{"formula": "SnZrPb2O6", "sg": "No. 160", "case": "+1.6% biaxial strain in (0001), no Poisson relaxation", "xc": "DFT (LDA)", "remark": "doubtful", "strain energy [meV atom⁻¹]": 7.081}
{"formula": "ordered Hf0.5Ti0.5N", "sg": "No. 123", "case": "+1.5% [110]/[001] shear strain", "xc": "SevenNet-0 (machine-learned potential)", "strain energy [meV atom⁻¹]": 0.600, "shear component of the stress tensor [GPa]": 1.194}
{"formula": "ordered HfS1.5Se0.5", "case": "two-dimensional (2D) nanosheet, in-plane uniaxial ε = +0.75%, ⊥ shortest lattice translation", "xc": "DFT-PBE", "strain energy [meV atom⁻¹]": 0.459, "2D uniaxial stress σ (positive in tension) [N/m]": 0.554}
{"formula": "PbCu2O2", "sg": "No. 15", "case": "+4.5% [100]/[010] shear strain", "xc": "DFT (LDA)", "strain energy [meV atom⁻¹]": 1.412, "shear component of the stress tensor [GPa]": 0.727}